DFT results

Compound & System & Method & Remark & Length of the new N-H bond in the product [Å] \\
\hline
(0001)-oriented β-Si$_3$N$_4$ covered by OH and NH species at respective areal densities of 6.0 and 6.0 per nm² & etch step (*N)SiF3 + HCl(g) → *NH + SiClF3(g) (HCl breaking the last Si-N back bond; once the site has reacted with 2 HF), cell area 1.50 nm² & r²SCAN+rVV10 & the reference surface relaxed to a lower form; the surface is metastable, as it has a lower form & 1.02 \\